Computed values

Within r2SCAN meta-GGA, La3Ni2Sn7 (Cmmm) is found to have a plasma frequency of 2.79 eV, a rms Fermi velocity of 4.45 ×10⁵ m/s, a resistivity times mean free path of 31.0 ×10⁻¹⁶ Ω m², a lowest plasma frequency of 1.82 eV, a highest plasma frequency of 3.20 eV and a resistivity times mean free path along best axis of 23.5 ×10⁻¹⁶ Ω m².
Mn₂PtN (Pmmn) was studied in r2SCAN meta-GGA, where its plasma frequency equals 2.70 eV, its rms Fermi velocity equals 3.49 ×10⁵ m/s, its resistivity times mean free path equals 25.5 ×10⁻¹⁶ Ω m², its lowest plasma frequency equals 2.26 eV, its highest plasma frequency equals 2.92 eV and its resistivity times mean free path along best axis equals 21.7 ×10⁻¹⁶ Ω m².
Within r2SCAN+rVV10, HgBiAs (R3m) is found to have a plasma frequency of 2.66 eV, a rms Fermi velocity of 6.69 ×10⁵ m/s, a resistivity times mean free path of 49.0 ×10⁻¹⁶ Ω m², a lowest plasma frequency of 2.65 eV, a highest plasma frequency of 2.66 eV and a resistivity times mean free path along best axis of 48.0 ×10⁻¹⁶ Ω m².
Within r2SCAN meta-GGA, CuInSn (C2/m) is found to have a plasma frequency of 6.68 eV, a rms Fermi velocity of 9.99 ×10⁵ m/s, a resistivity times mean free path of 11.9 ×10⁻¹⁶ Ω m², a lowest plasma frequency of 6.08 eV, a highest plasma frequency of 7.15 eV and a resistivity times mean free path along best axis of 10.8 ×10⁻¹⁶ Ω m².
Within r2SCAN meta-GGA, YCuGe (P63/mmc) is found to have a plasma frequency of 2.65 eV, a rms Fermi velocity of 3.89 ×10⁵ m/s, a resistivity times mean free path of 34.7 ×10⁻¹⁶ Ω m², a lowest plasma frequency of 1.75 eV, a highest plasma frequency of 3.00 eV and a resistivity times mean free path along best axis of 28.1 ×10⁻¹⁶ Ω m².
Ba₂Pd₃AuSb₄ (P4̄m2) was studied in r2SCAN+rVV10, where its plasma frequency equals 4.01 eV, its rms Fermi velocity equals 5.90 ×10⁵ m/s, its resistivity times mean free path equals 19.2 ×10⁻¹⁶ Ω m², its lowest plasma frequency equals 2.93 eV, its highest plasma frequency equals 4.45 eV and its resistivity times mean free path along best axis equals 15.9 ×10⁻¹⁶ Ω m².
Within r2SCAN meta-GGA, CaAg₂As₂ (I4/mmm) is found to have a plasma frequency of 3.82 eV, a rms Fermi velocity of 5.50 ×10⁵ m/s, a resistivity times mean free path of 19.8 ×10⁻¹⁶ Ω m², a lowest plasma frequency of 3.48 eV, a highest plasma frequency of 4.42 eV and a resistivity times mean free path along best axis of 14.4 ×10⁻¹⁶ Ω m².
Within r2SCAN meta-GGA, Pd3Sb (Pmmn) is found to have a plasma frequency of 5.25 eV, a rms Fermi velocity of 5.73 ×10⁵ m/s, a resistivity times mean free path of 11.6 ×10⁻¹⁶ Ω m², a lowest plasma frequency of 4.00 eV, a highest plasma frequency of 6.28 eV and a resistivity times mean free path along best axis of 8.37 ×10⁻¹⁶ Ω m².
Within r2SCAN+U, manganese tungstate (I4̄m2) is found to have a plasma frequency of 0.48 eV, a rms Fermi velocity of 1.81 ×10⁵ m/s, a resistivity times mean free path of 461 ×10⁻¹⁶ Ω m², a lowest plasma frequency of 0.22 eV, a highest plasma frequency of 0.56 eV and a resistivity times mean free path along best axis of 356 ×10⁻¹⁶ Ω m².
LaRhCuGa₂ (I4̄m2) was studied in r2SCAN meta-GGA, where its plasma frequency equals 4.32 eV, its rms Fermi velocity equals 3.53 ×10⁵ m/s, its resistivity times mean free path equals 11.3 ×10⁻¹⁶ Ω m², its lowest plasma frequency equals 4.19 eV, its highest plasma frequency equals 4.57 eV and its resistivity times mean free path along best axis equals 11.0 ×10⁻¹⁶ Ω m².
Within r2SCAN meta-GGA, ScNi₄Ga₈ (I4/mmm) is found to have a plasma frequency of 4.40 eV, a rms Fermi velocity of 5.55 ×10⁵ m/s, a resistivity times mean free path of 15.7 ×10⁻¹⁶ Ω m², a lowest plasma frequency of 4.18 eV, a highest plasma frequency of 4.50 eV and a resistivity times mean free path along best axis of 15.6 ×10⁻¹⁶ Ω m².
Within r2SCAN meta-GGA, Ti₆CON (P4₂nm) is found to have a plasma frequency of 2.99 eV, a rms Fermi velocity of 3.01 ×10⁵ m/s, a resistivity times mean free path of 17.3 ×10⁻¹⁶ Ω m², a lowest plasma frequency of 2.44 eV, a highest plasma frequency of 3.87 eV and a resistivity times mean free path along best axis of 10.6 ×10⁻¹⁶ Ω m².